Simulation summary

compound & symmetry & method & atomic volume [Å^3/atom] \\
\hline
GeSi$_3$ & Cc & GFN1-xTB (tight binding) & 21 \\